Simulation summary

According to rev-vdW-DF2, Cu at the Mo(110)/bilayer graphene coincidence interface (one solute atom in 1.12 nm², cells matched 16:22 at the surfaces, in-plane twist 6.2°, graphene strains -0.1% and -2.6%) (remark: the same calculation in r2SCAN missed its lab check; an idealized interface, with no sites tried inside the graphene) has a Δ(2γ_int) per solute atom in the Rice-Wang model, solute on the Mo fracture surface (negative = embrittling) of -0.01 eV.